First-principles data

With DD-PBE0 on HSE06 geometries, we obtain for a Cu dopant on a Ti site in anatase titanium dioxide (charge -2, spin 1/2, about C2v symmetry, nucleus: Cu with 6 O at 1.95 to 2.32 Å, part of the defect and with the most spin) (remark: not checked against measurements) an e²Qq/h for ⁶³Cu of 116 MHz. With r²SCAN on HSE06 geometries, we obtain for a Cu dopant on an Al site in alpha-alumina (charge -1, spin 1/2, about C1 symmetry, nucleus: Cu with 6 O at 1.92 to 2.16 Å, part of the defect and with the most spin) (remark: not checked against measurements) an e²Qq/h for ⁶³Cu of -142 MHz. With PBEsol on HSE06 geometries, we obtain for a Cu dopant on a Si site in α-quartz silica (charge -2, spin 1/2, about C2 symmetry, nucleus: Cu with 4 O at 1.87 to 1.93 Å, part of the defect and with the most spin) (remark: not checked against measurements) an e²Qq/h for ⁶³Cu of 98.8 MHz. With PBEsol on HSE06 geometries, we obtain for a Cu dopant on a Ga site in GaN (gallium nitride) (charge +1, spin 3/2, about C3v symmetry, nucleus: Cu with 4 N at 1.96 Å, part of the defect and with the most spin) (remark: not checked against measurements) an e²Qq/h for ⁶³Cu of -2.46 MHz. Calculations on a Cu dopant on a Hf site in monoclinic hafnium oxide (P2$_{1}$/c) (charge -2, spin 1/2, about C1 symmetry, nucleus: Cu with 4 O at 1.91 to 2.11 Å, part of the defect and with the most spin) with PBEsol on HSE06 geometries (remark: not checked against measurements) yield an e²Qq/h for ⁶³Cu of 47.3 MHz. With DD-PBE0 on HSE06 geometries, we obtain for a Cu dopant on a Ga site in beta-gallium oxide (C2/m) (charge 0, spin 1, on the Ga site with 6 O at a mean 2.00 Å, about Cs symmetry, nucleus: Cu with 6 O at 1.94 to 2.05 Å, part of the defect and with the most spin) (remark: not checked against measurements) an e²Qq/h for ⁶³Cu of 5.00 MHz. Calculations on the complex formed by a Cu dopant on a Zn site and a Zn monovacancy in ZnO (zinc oxide) (charge 0, spin 3/2, about C1 symmetry, nucleus: Cu with 4 O at 1.82 to 1.94 Å, part of the defect and with the most spin) with r²SCAN on HSE06 geometries (remark: not checked against measurements; another electronic state than HSE06's; sensitive to the k-mesh; rough, as it's sensitive to the k-mesh) yield an e²Qq/h for ⁶³Cu of 32.1 MHz. Calculations on a Cu dopant on a Hf site in ordered Hf$_{0.5}$Zr$_{0.5}$O$_{2}$ (Pc) (polar orthorhombic phase, Hf and Zr in alternate (001) planes, charge -1, spin 1, about C1 symmetry, nucleus: Cu with 5 O at 1.93 to 2.09 Å, part of the defect and with the most spin) with HSE06 hybrid DFT (remark: not checked against measurements) yield an e²Qq/h for ⁶³Cu of -15.9 MHz and a quadrupole asymmetry parameter of 0.75. Calculations on Cu on C's site in C (Fd-3m) (charge +1, spin 1, about C3v symmetry, nucleus: Cu with 7 C at 1.79 to 2.48 Å, part of the defect and with the most spin) with PBEsol on HSE06 geometries (remark: not checked against measurements) yield an e²Qq/h for ⁶³Cu of -82.7 MHz. With DD-PBE0 on HSE06 geometries, we obtain for a Cu dopant on a Ti site in tetragonal strontium titanate (I4/mcm) (charge -2, spin 1/2, about C1 symmetry, nucleus: Cu with 6 O at 1.98 to 2.11 Å, part of the defect and with the most spin) (remark: not checked against measurements; some of the distortion may be the host's own) an e²Qq/h for ⁶³Cu of -135 MHz. With DD-PBE0 on HSE06 geometries, we obtain for Cu on Si's site in diamond cubic Si (Fd-3m) (charge -2, spin 1/2, about Cs symmetry, nucleus: Cu with 4 Si at 2.27 to 2.31 Å, part of the defect, 2.31 Å from the atom with the most spin) (remark: not checked against measurements) an e²Qq/h for ⁶³Cu of -45.3 MHz. With PBEsol on HSE06 geometries, we obtain for Cu on Si's site in zinc-blende SiGe (F-43m) (an ordered alloy, charge -2, spin 1/2, about Cs symmetry, nucleus: Cu with 4 Ge at 2.32 to 2.36 Å, part of the defect, 2.36 Å from the atom with the most spin) (remark: not checked against measurements) an e²Qq/h for ⁶³Cu of -30.8 MHz. Calculations on Cu on In's site in bixbyite In2O3 (Ia-3) (charge +1, spin 3/2, on the In site with 6 O at a mean 2.18 Å, about C1 symmetry, nucleus: Cu with 6 O at 1.99 to 2.08 Å, part of the defect and with the most spin) with HSE06 hybrid DFT (remark: not checked against measurements; the ground state is unsure) yield an e²Qq/h for ⁶³Cu of 6.30 MHz and a quadrupole asymmetry parameter of 0.86. With HSE06 hybrid DFT, we obtain for Cu on Si's site in Si2N2O (Cmc21) (charge -2, spin 1/2, about C1 symmetry, nucleus: Cu with 1 O at 1.85 Å and 3 N at 1.89 to 2.02 Å, part of the defect and with the most spin) (remark: not checked against measurements) an e²Qq/h for ⁶³Cu of 104 MHz and a quadrupole asymmetry parameter of 0.75.